{"formula": "KNa₂VO₄", "sg": "Pmn2₁", "xc": "r2SCAN meta-GGA", "mass per unit volume [g/cm3]": 2.68, "decomposition energy ΔE_d (compound minus competing phases) [meV atom⁻¹]": 6, "crystal binding energy relative to isolated atoms [eV atom⁻¹]": 4.74}
{"formula": "Cr(SO₄)F", "sg": "C2/c", "xc": "r2SCAN+U", "calculated E_g [eV]": 3.32}
{"formula": "CrVTe2I", "sg": "Pnma", "xc": "r2SCAN+rVV10", "enthalpy of formation [eV atom⁻¹]": -0.58}
{"formula": "dwornikite (NiSO₄·H₂O)", "xc": "r2SCAN+U+rVV10", "calculated E_g [eV]": 4.41}
{"formula": "sodium technetate(VII) (NaTcO₄)", "sg": "I4̄2m", "xc": "r2SCAN meta-GGA", "atomic volume [Å³ per atom]": 14.8}
{"formula": "Pb2Ru2O7", "sg": "P2/c", "xc": "r2SCAN meta-GGA", "max. atomic moment [μ_B]": 1.32, "magnetization [T]": 0.00, "energy gain of the FM state over the most stable alternative spin configuration [meV per magnetic atom]": -222}
{"formula": "LaIr₃Pt₂", "sg": "P6/mmm", "xc": "r2SCAN meta-GGA", "atomic volume [Å³ per atom]": 18.1}
{"formula": "CsK₄Cl₅", "sg": "I4/mmm", "xc": "r2SCAN+rVV10", "mass per unit volume [g/cm3]": 2.34, "decomposition energy ΔE_d (compound minus competing phases) [meV atom⁻¹]": 37, "crystal binding energy relative to isolated atoms [eV atom⁻¹]": 3.36}